- borophosphosilicate glass (BPSG) with 3 B and 2 P atoms per 14 Si atoms (Si28B6P4O75 cell), reaction B-O + H2O → B-OH + H-O of one molecule with one B-O bond, at one 1.36 Å bond picked for a low transition state, with the attacked B bonded to 3 O, and the leaving O to 1 B and 1 Si at an angle of 160° to the bond: r²SCAN+rVV10 (remark: the glass is a bond-switching model) zero-point shift in the energy of the molecular precursor state at the bond (free gas and empty glass as reference) 0.11 eV, zero-point energy (ZPE) contribution to the transition state energy, referenced to the isolated molecule and the empty glass 0.00 eV, zero-point contribution to the energy of reaction (referenced to the isolated molecule and pristine glass) 0.13 eV
- a-Ga2O3, Ga atom (neighbours O at 1.85, 1.89 and 1.98 Å; nearest metal Ga at 3.14 Å; 2.42 Å from the defect) with the most spin in its sphere at an O vacancy holding one H (charge 0; as H on metal; the missing O was bonded to 3 Ga; nearest metals Ga at 2.2 Å, Ga at 2.4 Å, Ga at 2.6 Å, Ga at 3.1 Å and Ga at 3.3 Å): LAK on r²SCAN geometries (remark: not checked against measurements; a learned potential made the glass; the isotropic part lacks core polarization; this form is never the stable one in HSE06) A_iso(⁶⁹Ga) 4605 MHz, ⁶⁹Ga hyperfine tensor principal component with the smallest absolute value 4517 MHz, intermediate-magnitude principal value of the ⁶⁹Ga hyperfine tensor 4519 MHz, largest-magnitude principal value of the ⁶⁹Ga hyperfine tensor 4779 MHz
- reaction TaF2(OH)(g) + e⁻ → TaF2⁻(g) + OH(g): r²SCAN-D4//ωB97X-D3(BJ) (remark: not checked against measurements; a ground state's spin is unsure) 0 K thermochemical threshold energy 4.29 eV
- cubic BAs in F-43m, H_i diffusion, path: the lowest for long-range travel, charge +1: GGA-PBEsol (remark: not checked against measurements) lowest principal component of the activation elastic dipole tensor, transition state minus the orientation average of the ground state (positive if the crystal expands) -5.1 eV, intermediate principal value of the saddle-point elastic dipole tensor relative to the orientation-averaged ground state (positive = expansive) -2.3 eV, maximum eigenvalue of the elastic dipole difference P_saddle − ⟨Pgs⟩, with ⟨ ⟩ the average over orientations (positive = expansive) -1.3 eV
- SiClN(CH3)2 adsorbed on Mo/Si-terminated tetragonal MoSi2(110): RPBE//rev-vdW-DF2 (remark: the same calculation in rev-vdW-DF2 missed its lab check) formation energy with respect to gaseous CH4, NH3, SiH4, HCl and H2 0.85 eV
- CoAl in Pm-3m, freestanding 1.2-nm-thick (110)-oriented thin film, 6 atomic layers, with 8.9 F atoms/nm² adsorbed in an ordered layer on the top face, 300 K, current along [001]: r²SCAN on rescaled PBEsol geometries (remark: not checked against measurements) Sharvin conductance per width GSh/W at a Fermi-level offset of -0.2 eV 11.2 G₀/nm, Sharvin conductance per width GSh/W at a Fermi-level offset of -0.1 eV 9.94 G₀/nm, Sharvin conductance per width GSh/W at a Fermi-level offset of +0.1 eV 7.88 G₀/nm, Sharvin conductance per width GSh/W at a Fermi-level offset of +0.2 eV 7.76 G₀/nm
- isolated neutral Ta–Au atom pair, lowest electronic state found, relative to the separate atoms: scalar-relativistic Hartree-Fock (remark: not checked against measurements; lacks spin-orbit coupling, which matters here) E_int at R = 1.1 Å 190.6 eV, E_int at R = 1.2 Å 120.4 eV, E_int at R = 1.3 Å 76.89 eV, E_int at R = 1.4 Å 49.52 eV, E_int at R = 1.5 Å 32.17 eV, E_int at R = 1.6 Å 21.03 eV
- Al/Rh-terminated RhAl(110) with C in a subsurface interstitial position, 1.3 C atoms/nm², most stable site up to 2.15 Å deep: rev-vdW-DF2 height h of C above the top atoms of the bare surface -0.81 Å, C–Al NN distance 1.98 Å, C–Rh NN distance 2.04 Å, C Bader charge -1.34 e
- H-free amorphous silicon oxycarbide with 9 at.% C (Si42C10O64 model), one HCl molecule, at one cell's bottleneck, in a ring of 8 Si, 2 C and 6 O atoms, centred 1.79 Å from the nearest atom of the undisturbed glass, closest contact H to O 1.58 Å: PBE0-D3(BJ) on r²SCAN+rVV10 geometries (remark: not checked against measurements; the glass is a bond-switching model; for the intact gas, which may also react with the glass) permeation barrier (highest point on the lowest-barrier path through the glass, relative to the free gas) 3.94 eV, diffusion energy barrier ΔE_diff (top of the easiest pathway through the glass, with the lowest-energy site as zero) 4.43 eV
- vacancy-compensated N-doped Hf0.5Zr0.5O2 in the antipolar Pbca phase (anion sites 3.12% N, O sites 1.56% vacant), stress-free, one quasi-random Hf16Zr16O61N2 cell: GGA-PBEsol (remark: not checked against measurements) shortest cell edge in the pseudocubic setting 5.013 Å, intermediate pseudocubic lattice constant 5.078 Å, largest of the three pseudocubic cell lengths 5.229 Å
- gas-phase reaction TiCl2(OiPr)2 → TiCl(OiPr)2 + Cl: a collision-limit estimate on ωB97M(2)//PBE0-D3(BJ) (remark: not checked against measurements) upper-bound log10 k(p→∞) at 200 °C, with k in s⁻¹ -27.8, upper-bound log10 k(p→∞) at 300 °C, with k in s⁻¹ -19.9, upper-bound log10 k(p→∞) at 400 °C, with k in s⁻¹ -14.4
- monoclinic (P21/c) ZrO2 with La on 6.25% and Ti on 3.12% of cation sites and compensating vacancies on 1.56% of O sites, stress-free, one quasi-random Zr29La2TiO63 cell: r²SCAN+rVV10 mean static relative permittivity at constant strain 20.8, lowest principal low-frequency permittivity at constant strain, electronic plus ionic 17.5, ε2^S (static, ε1^S ≤ ε2^S ≤ ε3^S, principal values) 21.5, highest principal component of the static clamped-strain permittivity 23.3
- a-Si3N4 slab terminated by NH2 (4.3 nm⁻²) and NH (4.3 nm⁻²), bis(tert-butylimido)bis(dimethylamido)molybdenum adsorbed on a full inhibitor layer of acetylacetone (enol) (bound by Hacac + NH2* → C5H7O2* + NH3; 3.4 per nm²), less one molecule per cell,, 1.16 nm² cell: optB88-vdW//r²SCAN+rVV10 (remark: not checked against measurements; crowded by its periodic images; one patch of a glass that a learned potential made; the slab has a lower form) energy change on adsorption of the intact molecule (negative if bound) -1.22 eV
- zircon-type HfSiO4, V_Hf, net spin 1 μB at charge -3 and 0 μB at charge -4: r²SCAN (remark: one charge is never the lowest (negative U); less sure for a partly filled level; such energies were too low in their lab check) Eem for electron capture at q = -3 (vertical, if radiative) 4.12 eV, vertical optical ionization energy, electron to the conduction band, initial charge state -4 5.19 eV, vertical PL energy, valence band hole captured by the defect at q = -4 0.80 eV, vertical photoionization energy for hole emission from charge state -3 1.88 eV
- alpha-Al2O3 in R-3c, Rh on Al's site, net spin 1 μB at charge -3 and 0 μB at charge -4: HSE (remark: one charge is never the lowest (negative U); an unsure charge correction) ε(3-/4-) − Ev 7.38 eV, Ec − ε(3-/4-) 0.74 eV
- α-cristobalite SiO2(101) with single silanols (one OH per surface Si) at 4.9 per nm², reaction Ga-O-H* + HfCl4 → Ga-O-HfCl3* + HCl (next cycle's ligand exchange; following O-H* + GaMe3 → O-GaMe2* + CH4 and then O-GaMe2* + H2O → O-GaMe(OH)* + CH4 and then O-GaMe(OH)* + H2O → O-Ga(OH)2* + CH4; the grafted Ga is bonded to one O and one OH of the surface), 1.63 nm² cell: rev-vdW-DF2//r²SCAN+rVV10 (remark: r2SCAN+rVV10 missed its lab check on barriers) activation barrier relative to the adsorbed state 0.96 eV, transition state energy with respect to the isolated reactants -0.53 eV, reverse activation barrier measured from the adsorbed final state 0.01 eV, overall energy barrier including desorption (largest rise from any state to a later one) 1.20 eV
- amorphous InGaZnO4 of low density (5.53 g/cm³), Ga atom (bonded to 4 O; 3.51 Å from the defect) at interstitial H (charge -1; as H on metal; nearest metals Zn at 1.6 Å, Ga at 2.0 Å, Zn at 3.0 Å, Zn at 3.1 Å and In at 3.2 Å): LAK on r²SCAN geometries (remark: such values missed their lab check; a learned potential made the glass; usually not the lowest form at this charge) quadrupole interaction constant C_Q of the ⁷¹Ga nucleus -15.7 MHz
- interstitial F in amorphous In-Ga oxide (In:Ga = 1:5), at a site where it rests at charge -1 as a fluoride ion, with F bonded to Ga at 1.95 Å, In at 2.16 Å, Fermi level at the conduction band minimum, against ½F2: DD-PBE0 (remark: a learned potential made the glass; not checked against measurements; one site in one model) charged-state formation energy (q = -1) -4.31 eV
- amorphous phase of In-Ga-Zn-O with 1:2:1 cation stoichiometry, In atom (with a share of the trapped electrons; neighbours O at 2.09, 2.15, 2.32 and 2.36 Å; nearest metal Ga at 2.67 Å; 1.62 Å from the defect) at an O vacancy (charge 0; the missing O was bonded to 1 In, 2 Ga and 1 Zn; nearest metals Ga at 1.6 Å, In at 1.6 Å, Zn at 1.9 Å, Ga at 3.2 Å and Ga at 3.2 Å): r²SCAN (remark: a learned potential made the glass; includes a lasting rearrangement of the glass) number of s electrons gained within the atom's sphere on introducing the defect 0.11
- the gas-phase dissociative electron attachment e⁻ + CH2FCHF → CH2FCH + F⁻, parent molecule: 1,2-difluoroethyl radical: ωB97M-V//ωB97X-D3(BJ) (remark: not checked against measurements; a ground state's spin is unsure) 0 K thermochemical threshold energy 1.92 eV
- gas-phase dissociative electron attachment e⁻ + AlMe(NH2)2 → Al(NH2)2⁻ + CH3: r²SCAN-D4//ωB97X-D3(BJ) (remark: not checked against measurements) 0 K thermochemical threshold energy 2.47 eV
- the aqueous cleavage of the Si-Cl bond of Si(SiH3)3-Cl (a cluster model of silicon after a halogen's etch) by H3PO4, 3 further explicit waters, etchant at 1 mol/L, associative path: r²SCAN-D4/SMD//B3LYP-D4 (remark: this method missed its lab check; no saddle was found, so a constrained structure stands in for it) ΔG of TS2 vs. separated reactants (Si–Cl cleavage, 25 °C) 70.6 kJ/mol
- V_O + 2 N (replacing 2 O beside the vacancy) near the a-InGaZnO4/a-SiO2 interface (model no. 2), 0.5 Å into the amorphous InGaZnO4 from interface 2: TASK (remark: one site in one model; a metastable level in HSE06; the glass itself may hold the carrier; includes a wider rearrangement of the stack; the same calculation in HSE06 missed its lab check) defect level (+1/0) above EV of a-InGaZnO4 0.43 eV
- surface reaction CHNH2_ads → CNH2_ads + H_ads on single-crystal Co(0001): harmonic transition-state theory on r²SCAN+rVV10//rev-vdW-DF2 (remark: the same calculation in rev-vdW-DF2 missed its lab check on barriers; the program warned about an electronic state) log10 of the rate constant of the forward reaction in s⁻¹ at 200 °C 12.1, log10 of the rate constant of the forward reaction in s⁻¹ at 300 °C 12.4, log10 of the rate constant of the forward reaction in s⁻¹ at 400 °C 12.7, log10 of the reverse rate coefficient in s⁻¹ per surface site at 300 °C, for unit coverages of the reacting species 6.7